Simulation summary

At the r2SCAN+rVV10 level, RbAgTcCl6 (space group P-31c) shows an electron density of states mass of 9.6 m_e, an effective density of conduction states at 300 K of 7.4e+20 per cm³, a distance to the next conduction band of its spin of 0.00 eV, a hole density of states mass of 23 m_e, an effective density of valence states at 300 K of 2.7e+21 per cm³ and a distance to the next valence band of its spin of 0.00 eV.
At the r2SCAN+U level, Rb2PbNiF6 (space group Fm-3m) shows an electron density of states mass of 5.9 m_e, an effective density of conduction states at 300 K of 3.6e+20 per cm³, a distance to the next conduction band of its spin of 0.00 eV, a hole mass of 1.6 m_e, a hole density of states mass of 3.1 m_e and an effective density of valence states at 300 K of 1.4e+20 per cm³.
According to r2SCAN+rVV10, ZrBrCl2 (space group Amm2) has an electron density of states mass of 2.8 m_e, an effective density of conduction states at 300 K of 1.2e+20 per cm³, a distance to the next conduction band of 0.15 eV, a hole mass of 0.24 m_e, a hole density of states mass of 4.5 m_e and an effective density of valence states at 300 K of 2.4e+20 per cm³.
At the r2SCAN level, Pb5Zr2Ti3O15 (space group Pmm2) shows an electron density of states mass of 5.4 m_e, an effective density of conduction states at 300 K of 3.1e+20 per cm³, a distance to the next conduction band of 0.36 eV, a hole mass of 0.62 m_e, a hole density of states mass of 0.79 m_e and an effective density of valence states at 300 K of 1.8e+19 per cm³.
At the r2SCAN+rVV10 level, Ba3NCl3 (space group C2/m) shows an electron density of states mass of 0.47 m_e, an effective density of conduction states at 300 K of 8.1e+18 per cm³, a distance to the next conduction band of 0.84 eV, a hole mass of 9.9 m_e, a hole density of states mass of 7.0 m_e and an effective density of valence states at 300 K of 4.7e+20 per cm³.
At the r2SCAN+U level, SrGe2VO7 (space group C2) shows an electron density of states mass of 5.1 m_e, an effective density of conduction states at 300 K of 2.8e+20 per cm³, a distance to the next conduction band of its spin of 0.00 eV, a distance to the conduction bottom of the other spin of 0.83 eV, a hole mass of 16 m_e and a hole density of states mass of 18 m_e.
At the r2SCAN level, YbWN3 (space group C2/c) shows an electron density of states mass of 11 m_e, an effective density of conduction states at 300 K of 9.1e+20 per cm³, a distance to the next conduction band of its spin of 0.00 eV, a hole mass of 2.2 m_e, a hole density of states mass of 2.7 m_e and an effective density of valence states at 300 K of 1.1e+20 per cm³.
According to r2SCAN+rVV10, Cs2LiPuCl6 (space group Fm-3m) has an electron density of states mass of 10 m_e, an effective density of conduction states at 300 K of 8.1e+20 per cm³, a distance to the next conduction band of its spin of 0.00 eV, a distance to the conduction bottom of the other spin of 1.65 eV, a hole density of states mass of 25 m_e and an effective density of valence states at 300 K of 3.2e+21 per cm³.
At the r2SCAN level, TiTcIrSn (space group F-43m) shows an electron density of states mass of 1.6 m_e, an effective density of conduction states at 300 K of 5.1e+19 per cm³, a distance to the next conduction band of 0.13 eV, a hole mass of 0.22 m_e, a hole density of states mass of 0.50 m_e and an effective density of valence states at 300 K of 8.9e+18 per cm³.
At the r2SCAN level, lanthanum(III) tungstate (space group C2/c) shows an electron density of states mass of 2.2 m_e, an effective density of conduction states at 300 K of 8.2e+19 per cm³, a distance to the next conduction band of 0.12 eV, a hole mass of 5.5 m_e, a hole density of states mass of 8.8 m_e and an effective density of valence states at 300 K of 6.6e+20 per cm³.
According to r2SCAN+rVV10, BaCuSb (space group I4_1md) has an electron density of states mass of 0.15 m_e, an effective density of conduction states at 300 K of 1.4e+18 per cm³, a distance to the next conduction band of 0.91 eV, a hole mass of 0.46 m_e, a hole density of states mass of 3.0 m_e and an effective density of valence states at 300 K of 1.3e+20 per cm³.
At the r2SCAN+rVV10 level, C6H8Be2F6N4 (space group C2/c) shows an electron density of states mass of 4.9 m_e, an effective density of conduction states at 300 K of 2.7e+20 per cm³, a distance to the next conduction band of 0.00 eV, a hole mass of 2.9 m_e, a hole density of states mass of 7.7 m_e and an effective density of valence states at 300 K of 5.4e+20 per cm³.
At the r2SCAN+rVV10 level, bismuth selenide bromide (space group P6_3mc) shows an electron density of states mass of 0.45 m_e, an effective density of conduction states at 300 K of 7.6e+18 per cm³, a distance to the next conduction band of 0.08 eV, a hole mass of 1.1 m_e, a hole density of states mass of 2.3 m_e and an effective density of valence states at 300 K of 8.9e+19 per cm³.
According to r2SCAN+rVV10, Cs3RbAu2H6 (space group P-3m1) has an electron density of states mass of 1.9 m_e, an effective density of conduction states at 300 K of 6.5e+19 per cm³, a distance to the next conduction band of 0.21 eV, a hole mass of 0.86 m_e, a hole density of states mass of 1.3 m_e and an effective density of valence states at 300 K of 3.8e+19 per cm³.
At the r2SCAN level, BaCaYSbO6 (space group F-43m) shows an electron density of states mass of 0.39 m_e, an effective density of conduction states at 300 K of 6.1e+18 per cm³, a distance to the next conduction band of 0.45 eV, a hole mass of 2.1 m_e, a hole density of states mass of 6.5 m_e and an effective density of valence states at 300 K of 4.2e+20 per cm³.
At the r2SCAN+rVV10 level, C16H13N3O3 (space group R3) shows an electron density of states mass of 4.7 m_e, an effective density of conduction states at 300 K of 2.5e+20 per cm³, a distance to the next conduction band of 0.18 eV, a hole mass of 11 m_e, a hole density of states mass of 9.6 m_e and an effective density of valence states at 300 K of 7.5e+20 per cm³.